r2SCAN+rVV10 gives amorphous Ge49Te51 (remark: a learned potential made the glass) a mass density of 5.556 g/cm3, a Young's modulus of elasticity of 31.5 GPa, a ⟨CN⟩ of 3.00 and a ΔEf of 0.0627 eV/atom. r2SCAN+rVV10 gives amorphous In26.8Ga6.8Al6.4O60 (remark: a learned potential made the glass) a mass density of 6.160 g/cm3, a Young's modulus of elasticity of 120 GPa, a ⟨CN_cation⟩ of 5.35, an average bond distance of 2.076 angstrom and a ΔEf of -2.05 eV/atom. r2SCAN+rVV10 gives amorphous Ta16.5Ti11Hf3.1O69.4 (remark: a learned potential made the glass) a mass density of 6.698 g/cm3, a Young's modulus of elasticity of 94.6 GPa, a ⟨CN_cation⟩ of 5.65, an average bond distance of 1.966 angstrom and a ΔEf of -3.17 eV/atom. r2SCAN+rVV10 predicts that amorphous Si-doped In2O3 (23 cation % Si) (remark: a learned potential made the glass) has a mass density of 5.883 g/cm3, a Young's modulus of elasticity of 93.7 GPa, a ⟨CN_cation⟩ of 5.25, an average bond distance of 2.065 angstrom and a ΔEf of -2.08 eV/atom. a learned potential predicts that amorphous GeAsTeSe (atomic ratio Ge:As:Te:Se = 25:24:13.3:37.7) has a mass density of 4.521 g/cm3, an atomic density (N) of 32.86 atoms/nm³ and a ⟨r⟩ of 2.765. r2SCAN+rVV10 gives amorphous Si16.7Al8.3P8.3O66.7 (remark: a learned potential made the glass) a mass density of 2.406 g/cm3, a Young's modulus of elasticity of 67.3 GPa, a ⟨CN_cation⟩ of 4.05, an average bond distance of 1.634 angstrom and a ΔEf of -2.84 eV/atom. r²SCAN gives amorphous Mg5Zr3Ti2 (remark: a learned potential made the glass) a mass density of 3.769 g/cm3, a ⟨CN⟩ of 12.3, an average bond distance of 3.122 angstrom and a ΔEf of 0.160 eV/atom. r2SCAN+rVV10 gives a-Zr-La-Lu-Ba-O (cation ratio Zr:La:Lu:Ba = 46:21:17:16) (remark: a learned potential made the glass) a mass density of 6.106 g/cm3, a Young's modulus of elasticity of 87.5 GPa, a ⟨CN_cation⟩ of 6.37, an average bond distance of 2.343 angstrom and a ΔEf of -3.63 eV/atom. r2SCAN+rVV10 gives amorphous Si–La–Mg–O–N (30.1 at.% Si, 6.9 at.% La, 6 at.% Mg, 17.7 at.% O and 39.3 at.% N) (remark: a learned potential made the glass) a mass density of 3.701 g/cm3, a Young's modulus of elasticity of 146 GPa, a ⟨CN_cation⟩ of 4.52, an average bond distance of 1.977 angstrom and a ΔEf of -1.79 eV/atom. r2SCAN+rVV10 predicts that amorphous Si29.6Li7.4O63 (remark: a learned potential made the glass) has a mass density of 2.293 g/cm3, a Young's modulus of elasticity of 65.8 GPa, a ⟨CN_cation⟩ of 3.93, an average bond distance of 1.689 angstrom and a ΔEf of -2.90 eV/atom. r2SCAN+rVV10 predicts that amorphous Ta17Mg8.3Hf8O66.7 (remark: a learned potential made the glass) has a mass density of 7.704 g/cm3, a Young's modulus of elasticity of 116 GPa, a ⟨CN_cation⟩ of 5.83, an average bond distance of 2.035 angstrom and a ΔEf of -3.21 eV/atom. r2SCAN+rVV10 gives amorphous Si–Al–O–N (29.5 at.% Si, 10.9 at.% Al, 28 at.% O and 31.6 at.% N) (remark: a learned potential made the glass) a mass density of 2.881 g/cm3, a Young's modulus of elasticity of 177 GPa, a ⟨CN_cation⟩ of 4.10, an average bond distance of 1.743 angstrom and a ΔEf of -1.95 eV/atom. a learned potential predicts that amorphous Sr23.5Si17.7O58.8 has a mass density of 3.742 g/cm3, an atomic density (N) of 64.50 atoms/nm³ and a ⟨CN_cation⟩ of 5.646. r2SCAN+rVV10 gives amorphous Y–Hf–Zr–O–N (15.1 at.% Y, 12 at.% Hf, 11.6 at.% Zr, 43.4 at.% O and 17.7 at.% N) (remark: a learned potential made the glass) a mass density of 6.713 g/cm3, a Young's modulus of elasticity of 135 GPa, a ⟨CN_cation⟩ of 6.02, an average bond distance of 2.206 angstrom and a ΔEf of -3.14 eV/atom. r²SCAN predicts that amorphous FeHfP (atomic ratio Fe:Hf:P = 77:7:16) (remark: a learned potential made the glass) has a mass density of 8.004 g/cm3, a ⟨CN⟩ of 12.3, an average bond distance of 2.610 angstrom and a ΔEf of -0.139 eV/atom. a learned potential predicts that amorphous GeSeS (atomic ratio Ge:Se:S = 39:52.5:8.5) has a mass density of 4.170 g/cm3, an atomic density (N) of 34.64 atoms/nm³ and a ⟨r⟩ of 2.778.